r²SCAN+rVV10 gives a loss peak (mostly the O-H stretch of OH bonded to Hf; the higher in wavenumber of 2 such) in the infrared difference spectrum (after less before, reacting groups only, field normal to the surface, 20 cm-1 line width) of the step Hf-O-H* + InMe3 → Hf-O-InMe2* + CH4 (earlier: HfCl4 binds at O-H and loses Cl as HCl, then H2O replaces the grafted group's Cl with OH, releasing HCl (three times)) on low-cristobalite SiO$_{2}$(101) (single-silanol coverage: 4.9 nm⁻²) (cell area 1.6 nm²) (remark: such values missed their lab check in r2SCAN+rVV10; the product may have lower forms) a harmonic vibrational frequency of 3928 cm-1.